Calculated properties

1. Ag₂Lu in I4/mmm, No. 139: DFT (r2SCAN) energy of cohesion 3.67 eV/atom